{"compound": "Ti7RhAl4C4", "space_group": "Aem2", "system": "far pair", "method": "DFT (PBEsol)", "density of states within about 0.4 eV of the Fermi energy [states/eV per atom]": 0.563, "E_int of the pair (< 0 for attraction) [eV]": 0.232}
{"compound": "Pd3Zr", "space_group": "I4/mmm, tetragonal", "method": "DFT (PBEsol)", "density of states within about 0.4 eV of the Fermi energy [states/eV per atom]": 0.477}
{"compound": "Al3Ca3Ge2Pd", "space_group": "P-62m, hexagonal", "method": "DFT-LDA", "density of states within about 0.4 eV of the Fermi energy [states/eV per atom]": 0.396}
{"compound": "Ir7Zn", "space_group": "Fm-3m, cubic", "system": "neutral C_i defect, 32-atom cell", "method": "DFT (PBEsol)", "remark": "doubtful", "density of states within about 0.4 eV of the Fermi energy [states/eV per atom]": 0.759}
{"compound": "Mg2Ag5Cu", "space_group": "Pbam", "method": "r2SCAN+SOC", "density of states within about 0.4 eV of the Fermi energy [states/eV per atom]": 0.276}
{"compound": "CuHf4Zn3", "space_group": "P4/mmm, tetragonal", "system": "neutral V_Zn defect (site 2 of 2), 32-atom cell", "method": "HSE06 hybrid DFT", "density of states within about 0.4 eV of the Fermi energy [states/eV per atom]": 0.603}
{"compound": "TiMoNi2Al4", "space_group": "Pmm2", "method": "DFT (PBEsol)", "density of states within about 0.4 eV of the Fermi energy [states/eV per atom]": 0.662}
{"compound": "Co5Fe6Pt", "space_group": "P-3m1, trigonal", "system": "Ru_Fe defect (next to 8 Co and 6 Fe), 1 in 18", "method": "r2SCAN meta-GGA", "density of states within about 0.4 eV of the Fermi energy [states/eV per atom]": 0.621, "spin polarization near the Fermi level [%]": -55.88, "total spin moment m_s of the cell [μB]": 83.46, "maximum spin magnetic moment on a single atom [μB]": 3.198}
{"compound": "MnRh2Ga4", "space_group": "P4/mmm", "method": "DFT (PBEsol)", "density of states within about 0.4 eV of the Fermi energy [states/eV per atom]": 0.512, "maximum spin magnetic moment on a single atom [μB]": 2.090}
{"compound": "6R-TaS2", "space_group": "R3m", "system": "Mg substituting for Ta (site 1 of 2), 1 in 8", "method": "r2SCAN+rVV10", "density of states within about 0.4 eV of the Fermi energy [states/eV per atom]": 0.377}
{"compound": "S2SbTe3Y6", "space_group": "C2/m, monoclinic", "system": "neutral V_Y defect (site 1 of 2), 36-atom cell", "method": "HSE06 hybrid DFT", "density of states within about 0.4 eV of the Fermi energy [states/eV per atom]": 0.323}
{"compound": "AsBiSc2Zr2", "space_group": "I4mm, tetragonal", "method": "r2SCAN+SOC", "density of states within about 0.4 eV of the Fermi energy [states/eV per atom]": 0.835}
{"compound": "La8Ge3AsTe4", "space_group": "R-3m", "system": "Cl substituting for Te (site 2 of 2), 1 in 8", "method": "DFT (PBEsol)", "density of states within about 0.4 eV of the Fermi energy [states/eV per atom]": 0.313}
{"compound": "Al12W", "space_group": "Im-3, cubic", "system": "Ir_W defect, 1 in 4", "method": "r2SCAN+SOC", "remark": "doubtful", "density of states within about 0.4 eV of the Fermi energy [states/eV per atom]": 0.274}
{"compound": "MoS8TaTi2", "space_group": "Imm2, orthorhombic", "system": "neutral V_S defect (site 1 of 4), 24-atom cell", "method": "rev-vdW-DF2", "density of states within about 0.4 eV of the Fermi energy [states/eV per atom]": 0.469}
{"compound": "Nb3Sb", "space_group": "Pm-3n", "system": "neutral Sb-on-Nb antisite, 32-atom cell", "method": "DFT (PBEsol)", "remark": "doubtful: the average over energy may be far from the value at the Fermi level itself, and can even change the other way", "density of states within about 0.4 eV of the Fermi energy [states/eV per atom]": 0.623}
{"compound": "Ag2LaPd5", "space_group": "C2/m, monoclinic", "method": "WC", "density of states within about 0.4 eV of the Fermi energy [states/eV per atom]": 0.349}
{"compound": "D019 Co3W", "space_group": "P6_3/mmc, hexagonal", "method": "SOGGA11", "density of states within about 0.4 eV of the Fermi energy [states/eV per atom]": 0.886, "spin polarization near the Fermi level [%]": -2.06, "maximum spin magnetic moment on a single atom [μB]": 0.157}
{"compound": "Ge13SiSn2", "space_group": "Cm, monoclinic", "method": "SOGGA", "density of states within about 0.4 eV of the Fermi energy [states/eV per atom]": 0.068}
{"compound": "C4FeY2", "space_group": "Ibam, orthorhombic", "system": "neutral V_C defect (7-fold site), 28-atom cell", "method": "HSE06 hybrid DFT", "density of states within about 0.4 eV of the Fermi energy [states/eV per atom]": 0.248}
{"compound": "Ta2WMoSe8", "space_group": "P3m1", "system": "Sb substituting for Ta (site 2 of 2), 1 in 6", "method": "r2SCAN+D3(BJ)", "density of states within about 0.4 eV of the Fermi energy [states/eV per atom]": 0.307}
{"compound": "FeSb5Ti10", "space_group": "C2, monoclinic", "system": "neutral V_Sb defect (next to 2 Fe and 8 Ti), 32-atom cell", "method": "r2SCAN+rVV10", "density of states within about 0.4 eV of the Fermi energy [states/eV per atom]": 0.954, "spin polarization near the Fermi level [%]": -8.87, "maximum spin magnetic moment on a single atom [μB]": 2.022}
{"compound": "InPdSr", "space_group": "P-6m2, hexagonal", "system": "neutral V_Sr defect, 36-atom cell", "method": "HSE06 hybrid DFT", "density of states within about 0.4 eV of the Fermi energy [states/eV per atom]": 0.507}
{"compound": "CsCu4Se3", "space_group": "P4/mmm, tetragonal", "system": "neutral V_Cu defect, 32-atom cell", "method": "r2SCAN meta-GGA", "density of states within about 0.4 eV of the Fermi energy [states/eV per atom]": 0.543}